According to r²SCAN on HSE06 geometries, Y on Zr's site in monoclinic ZrO2 (P21/c) (charge 0, spin 1/2, about C1 symmetry, nucleus: Zr with 7 O at 2.06 to 2.19 Å, 2.19 Å from the atom with the most spin) (remark: a lower, rearranged state exists; the isotropic part is numerically unsure by about 3 MHz; the isotropic part lacks core polarization; in a test radical the isotropic part was over 25% off the all-electron value) has a ⁹¹Zr Fermi contact term A$_{iso}$ of 9.03 MHz.